At the rSCAN level, B3N2P in I-4m2 shows an average volume per atom of 7.6 Å³ per atom.